Simulation summary

monoclinic LiFeGe₂O₆ in C2/c, no. 15, temperature: 600 K by r2SCAN+U => frequency at which the normalised accumulated lattice thermal conductivity for 100 nm crystallites reaches 50% 77 1/cm, frequency at which the normalised accumulated lattice thermal conductivity for 100 nm crystallites reaches 90% 205 1/cm
orthorhombic CsErCdTe₃ in Cmcm, no. 63 by DFT (r2SCAN) => temperature coefficient of the valence band edge at 300 K (fixed lattice) 0.16 meV/K, fixed-lattice zero-point renormalisation of the valence band edge 35 meV, VB edge energy shift ΔEv at 300 K excluding lattice expansion 73 meV
Cd4Te3Se in Pmm2 by r2SCAN+SOC (remark: The undoped crystal's own electrons and holes change the coefficient by 10 μV/K or more up to 10¹⁸ per cm³ at 900 K, and the second set's often at heavier doping and lower temperature too. Those values hang on the gap, and on giving electrons and holes the same relaxation time. r2SCAN usually makes a gap too narrow. HSE06 gives these bands a gap of 1.16 eV) => intrinsic Seebeck coefficient at 600 K -500 μV K⁻¹, intrinsic Seebeck coefficient at 900 K -336 μV K⁻¹
triclinic TeO₂ in P1̄, no. 2 by DFT (r2SCAN) => wavenumber of the most intense infrared band 239 1/cm, intensity of the strongest IR band 384 km/mol, total intensity of the IR-active modes 3063 km/mol, highest polar LO phonon frequency 756 1/cm